compound & space group & system & functional & remark & result \\
\hline
5-layer stack of BN in Ab Ca Ac Ba Ab stacking & - & stacking sequence read from the bottom up, capital letters denote anions & LDA & not checked against measurements & lattice const. (fixed to the 1L value) 2.489 angstrom; electrostatic potential offset between vacuum plateaus (top minus bottom) -301.7 mV; out-of-plane polarization P_2D (positive upward) -2.671 pC/m \\
In₂S₃ monolayer in the α-In₂Se₃ structural family & - & at -4% biaxial strain, in a form with sixfold metals and the middle anion moved along a lattice vector, on the polar form's lattice & r2SCAN+rVV10 & not checked against measurements & ΔE_tot w.r.t. the polar polymorph -144.47 meV per 5-atom cell \\
gaseous SiMe2Et & - & name: ethyldimethylsilicon & r2SCAN-D4//ωB97X-D3(BJ) & not checked against measurements & IP_vert 7.26 eV; AIE 6.22 eV; vertical electron affinity 0.18 eV; anion vertical electron detachment energy (VEDE) 1.26 eV \\
tantalum hemicarbide & P3̄m1, trigonal & vacancy-mediated ruthenium diffusion, Ta-site substitutional–vacancy pair, vacancy also on the Ta site & RPBE on r2SCAN geometries & not checked against measurements; a structure wasn't relaxed in its final electronic state & solute–vacancy binding enthalpy at 0 K (positive when the pair is bound) 0.42 eV \\
homogeneous gas reaction in which SiF₄ and AlCl₃ swap ligands to yield SiClF₃ and AlCl₂F & - & - & PW6B95-D3(BJ)//ωB97X-D3(BJ) & not checked against measurements & molar reaction enthalpy Δ_rH at T = 298 K 31.0 kJ/mol \\
α-titanium & - & Pd_Ti center & r2SCAN & the same calculation in PBEsol missed its lab check & minimum principal component of the elastic dipole tensor (positive = expansive) -3.1 eV; median of the three elastic dipole tensor eigenvalues (positive when the crystal tends to expand) -3.1 eV; largest eigenvalue of the defect force-dipole tensor (positive when the defect expands the lattice) -3.0 eV \\
dried amorphous SiO2, with strained, exposed Si and 1.4 free OH per nm² & - & C atom (bonded to N and 2 C; C-N 1.38 Å, C-C 1.40 Å) of intact adsorbed benzotriazole, coverage 0.69 per nm² & HSE06 ΔSCF on r2SCAN+rVV10 geometries & not checked against measurements; one small patch, and a learned potential made the glass; the surface is metastable, as it has a lower form & core-level C 1s binding-energy shift (relative to C bonded to N and 2 C in gaseous benzotriazole, 1.38, 1.40 and 1.41 Å from its heavy neighbours) 1.57 eV \\
DB_N (Si–N–Si site) in the vicinity of the SiO₂-on-Si₃N₄ interface & - & d_int = 6.0 Å (in a-Si₃N₄, from interface #2) & HSE06 & one site in one model; the glass itself may hold the carrier; this method missed its lab check & (+1/0) charge transition level above the VBM of amorphous Si₃N₄ 0.17 eV; energy from the +1/0 transition level up to the amorphous Si₃N₄ CBM 4.27 eV; (+1/0) charge transition level above the VBM of amorphous SiO₂ 2.51 eV; energy from the +1/0 transition level up to the amorphous SiO₂ CBM 4.96 eV \\